DFT results

crystal  space group  system  functional  remark  result
trimolybdenum silicide (Mo3Si)  Pm-3n  zirconium diffusing by the vacancy mechanism, on Mo's site, paired with a vacancy of Mo, rich limits set by the pure elements or spontaneous vacancies, ignoring other compounds  optB86b-vdW on r2SCAN geometries  the same calculation in r2SCAN missed its lab check; diffusion in real samples may be far faster  activation energy of diffusion with equilibrium vacancies (Mo-rich) 5.04 eV; activation energy of diffusion with equilibrium vacancies (Si-rich) 4.63 eV
zirconium disilicide (ZrSi2)  Cmcm  bismuth diffusing by the vacancy mechanism, on Si's site, paired with a vacancy of Si, axes c < a < b, rich limits set by the pure elements or spontaneous vacancies, ignoring other compounds  RPBE on r2SCAN geometries  the same calculation in r2SCAN missed its lab check; diffusion in real samples may be far faster  activation energy of diffusion with equilibrium vacancies (Zr-rich) 0.55 eV; activation energy of diffusion with equilibrium vacancies (Si-rich) 1.38 eV